Simulation summary

Formula	System	Theory	Remark	Wall energy (negative if stripes are preferred) [meV/Å]	Peak polar displacement between the walls as a share of the uniform layer's
an uncharged 180° domain wall in an SnS-type monolayer of PbSnS2 (Sn and S above, Pb and S below)	started on a row with a lower metal, two walls per 10 cells	DFT-PBEsol	not checked against measurements; the walls overlap; the wall may be at a saddle, and functionals differ widely	3.11	0.77